{"formula": "HF-adsorbed α-cristobalite SiO2(101) (1.2 molecules/nm² on a surface already bearing 4.9 F/nm²)", "case": "removal of one surface atom as SiF4(g), 1.63 nm² cell", "xc": "rev-vdW-DF2//r2SCAN+rVV10", "remark": "not checked against measurements; a rebuilt layer, which a real surface needn't reach; an upper bound", "energy cost of removal at the easiest site found, with any ligands abstracted from the surface [eV]": 2.30}
{"formula": "surface obtained from clean α-Al2O3(0001) by exchanging 2.9 O/nm² for 2 Cl apiece", "case": "removal of one surface atom as AlCl3(g), 1.37 nm² cell", "xc": "r2SCAN+rVV10", "remark": "not checked against measurements; an upper bound", "energy cost of removal at the easiest site found, with any ligands abstracted from the surface [eV]": 5.14}
{"formula": "silicon (111), monolayer chlorine-terminated (one Cl per top Si atom), after 5.2 Cl per nm² are replaced by fluorine", "case": "removal of one surface atom as SiF2(g), 1.15 nm² cell", "xc": "HSE06//r2SCAN+rVV10", "remark": "not checked against measurements; an upper bound", "energy cost of removal at the easiest site found, with any ligands abstracted from the surface [eV]": 5.14}
{"formula": "Cl/Si0.5Ge0.5(100)-(2×1) (one Cl per dimer atom) + 6.5 O(ads) per nm²", "case": "removal of one surface atom as SiCl(g), 1.23 nm² cell", "xc": "rev-vdW-DF2//r2SCAN+rVV10", "remark": "not checked against measurements; a rebuilt layer, which a real surface needn't reach; an upper bound; one random arrangement of the alloy", "energy cost of removal at the easiest site found, with any ligands abstracted from the surface [eV]": 4.91}